Task: estimate the r2SCAN+rVV10 result for RbSrI3 (rubidium strontium iodide) (space group R-3).
Answer: formation energy -1.83 eV atom⁻¹